Calculated properties

Within rev-vdW-DF2//r2SCAN+rVV10, the reaction Ru(PhEt)(Et-chd) → Ru(PhEt)* + Et-chd (with further changes of bonds; Ru(PhEt)(Et-chd) = (1-ethyl-1,4-cyclohexadiene)(ethylbenzene)ruthenium) on a-SiO2 slab with 4.1 surface OH per nm² (1.45 nm² supercell) (remark: not checked against measurements; one patch of a glass that a learned potential made; other bonds change too; the slab has a lower form) is found to have a ΔE_rxn (separated reactants → separated products) of 0.88 eV.

Within RPBE//rev-vdW-DF2, the reaction of adsorbed hfac with adsorbed CH3OH to give adsorbed Hhfac and adsorbed CH3O on Rh(211) (Hhfac: hexafluoroacetylacetone (enol), hfac: hexafluoroacetylacetonate) (remark: not checked against measurements) is found to have a surface reaction energy ΔE, each adsorbate in its own cell of -0.63 eV.

The reaction B2H6 → B2H6* (in which its B-H bond parts) on a-Al2O3 slab with 7.2 surface OH per nm² (1.11 nm² supercell) was studied in optB88-vdW//r2SCAN+rVV10 (remark: not checked against measurements; one patch of a glass that a learned potential made; other bonds change too; the slab has a lower form), where its reaction energy from the separated reactants to the adsorbed products equals -1.01 eV.

Within r2SCAN+rVV10//rev-vdW-DF2, the step in which adsorbed CH2C and adsorbed O react to give adsorbed CHC and adsorbed OH on Co(0001) (remark: not checked against measurements) is found to have a surface reaction energy ΔE, each adsorbate in its own cell of -0.29 eV.

Within RPBE//rev-vdW-DF2, splitting of Al(CH3)F2* into co-products AlF2* and CH3* on the (110) face of tungsten (remark: this method puts whole depositions too far uphill) is found to have a surface reaction energy ΔE, each adsorbate in its own cell of -0.21 eV.

The reaction Si-CH3 + H2S → Si-SH + CH4 of one molecule with one Si-CH3 bond in amorphous SiCN:H with a hydrogen content of 39 at.% (simulation cell Si36N22C28H54) (for one 1.87 Å Si–C bond selected for low transition-state energy, attacked Si coordinated by 1 N and 3 C, leaving C by 3 H and 1 Si, at 111°, 111° and 112° to the breaking bond) was studied in r2SCAN+rVV10 (remark: this method missed its lab check on reaction energies; the glass is a bond-switching model), where its reaction energy E_rxn (w.r.t. the isolated molecule and bare glass, by-product outgassed, negative if downhill) equals -0.88 eV.

Within optB88-vdW//rev-vdW-DF2, the splitting of adsorbed Al(N(CH3)2)3I into surface-bound Al(N(CH3)2)3 and one iodine adatom on the aluminum-terminated (110) face of Al3Ti (remark: this method puts whole depositions too far uphill) is found to have a surface reaction energy ΔE, each adsorbate in its own cell of -0.38 eV.

Within r2SCAN+rVV10//rev-vdW-DF2, SiHF3* → SiF3* + H* on Mo(110) (remark: not checked against measurements) is found to have a surface reaction energy ΔE, each adsorbate in its own cell of -1.79 eV.